Simulation summary

DFT (r2SCAN) gives Mg2Ag3Zn4 (space group C2/m, monoclinic) a reflectance (450 nm) of 75 %, a reflectance (550 nm) of 78 %, a reflectance (633 nm) of 77 % and a reflectance (650 nm) of 77 %.
r2SCAN+rVV10 gives Fr3Ag2Br7 (space group I4/mmm, tetragonal) a reflectance (450 nm) of 3 %, a reflectance (550 nm) of 2 %, a reflectance (633 nm) of 14 % and a reflectance (650 nm) of 15 %.
r2SCAN+U gives BaW16O42(P2O7)2 (space group C2/m, monoclinic) a reflectance (450 nm) of 9 %, a reflectance (550 nm) of 4 %, a reflectance (633 nm) of 29 % and a reflectance (650 nm) of 30 %.
DFT (r2SCAN) gives PtSc4Se2S (space group P2/m) a reflectance (450 nm) of 26 %, a reflectance (550 nm) of 36 %, a reflectance (633 nm) of 37 % and a reflectance (650 nm) of 37 %.
DFT (r2SCAN) predicts that Zr4RhN2 (space group Cmcm) has a reflectance (450 nm) of 40 %, a reflectance (550 nm) of 49 %, a reflectance (633 nm) of 55 % and a reflectance (650 nm) of 57 %.
DFT (r2SCAN) gives NaCuZrTe2S (space group C2/m) a reflectance (450 nm) of 33 %, a reflectance (550 nm) of 41 %, a reflectance (633 nm) of 37 % and a reflectance (650 nm) of 37 %.
DFT (r2SCAN) predicts that Y5In2Si (space group Pbam) has a reflectance (450 nm) of 42 %, a reflectance (550 nm) of 46 %, a reflectance (633 nm) of 52 % and a reflectance (650 nm) of 53 %.
DFT (r2SCAN) predicts that NpPd2Si2 (space group I4/mmm, tetragonal) has a reflectance (450 nm) of 41 %, a reflectance (550 nm) of 49 %, a reflectance (633 nm) of 54 % and a reflectance (650 nm) of 55 %.
DFT (r2SCAN) predicts that LiPd6Si4 (space group P-6m2, hexagonal) has a reflectance (450 nm) of 51 %, a reflectance (550 nm) of 47 %, a reflectance (633 nm) of 50 % and a reflectance (650 nm) of 51 %.
DFT (r2SCAN) gives Ti3ZnB4 (space group Pmmm) a reflectance (450 nm) of 48 %, a reflectance (550 nm) of 48 %, a reflectance (633 nm) of 55 % and a reflectance (650 nm) of 55 %.
DFT (r2SCAN) predicts that FeNiGe4 (space group I4/mcm, tetragonal) has a reflectance (450 nm) of 55 %, a reflectance (550 nm) of 56 %, a reflectance (633 nm) of 58 % and a reflectance (650 nm) of 59 %.
DFT (r2SCAN) gives Y2HfAs3 (space group P-3m1) a reflectance (450 nm) of 38 %, a reflectance (550 nm) of 35 %, a reflectance (633 nm) of 30 % and a reflectance (650 nm) of 29 %.
DFT (r2SCAN) gives Sr2Ni2Ir (space group C2/c, monoclinic) a reflectance (450 nm) of 46 %, a reflectance (550 nm) of 46 %, a reflectance (633 nm) of 48 % and a reflectance (650 nm) of 49 %.
DFT (r2SCAN) gives ScPdGa2 (space group Cmcm, orthorhombic) a reflectance (450 nm) of 49 %, a reflectance (550 nm) of 51 %, a reflectance (633 nm) of 54 % and a reflectance (650 nm) of 54 %.
DFT (r2SCAN) gives Ca2AgIn5 (space group Cmcm, orthorhombic) a reflectance (450 nm) of 67 %, a reflectance (550 nm) of 64 %, a reflectance (633 nm) of 66 % and a reflectance (650 nm) of 66 %.
DFT (r2SCAN) predicts that HfTaSnC (space group P-3m1) has a reflectance (450 nm) of 45 %, a reflectance (550 nm) of 46 %, a reflectance (633 nm) of 51 % and a reflectance (650 nm) of 51 %.